Compound; Theory; Remark; Result
amorphous Zr16.1Ti9.7Nb6.5O67.7; r2SCAN with HSE06's shift; a learned potential made the glass; "calculated Eg (Tauc) 4.27 eV; refractive index at 633 nm 2.293"
amorphous Ge2SiTe3Se4; DFT (r2SCAN); a learned potential made the glass; ε(0) 11.5
amorphous Bi23.2Nb12O64.8; r2SCAN with HSE06's shift; a learned potential made the glass; "calculated Eg (Tauc) 3.51 eV; refractive index at 633 nm 2.304"
amorphous B15.3Y13.6Si11.2O47.9N12; r2SCAN with HSE06's shift; a learned potential made the glass; "calculated Eg (Tauc) 4.91 eV; refractive index at 633 nm 1.803"
amorphous Si22.8Li9.8B6.7O60.6; r2SCAN+rVV10; a learned potential made the glass; "mass density ρm 2.266 g/cm³; elastic modulus (E) 62.3 GPa; average cation coordination 3.76; average bond length d_avg 1.670 angstrom; energy of formation ΔEf -2.81 eV/atom"
amorphous Hf20.3Si13O66.7; r2SCAN with HSE06's shift; a learned potential made the glass; "calculated Eg (Tauc) 5.91 eV; refractive index at 633 nm 1.873"
amorphous Mg15.4Si13Al12.1O59.5; r2SCAN with HSE06's shift; a learned potential made the glass; "calculated Eg (Tauc) 5.66 eV; refractive index at 633 nm 1.613"
amorphous Si94B6 oxynitride with 35% N; r2SCAN with HSE06's shift; a learned potential made the glass; "calculated Eg (Tauc) 5.34 eV; refractive index at 633 nm 1.650"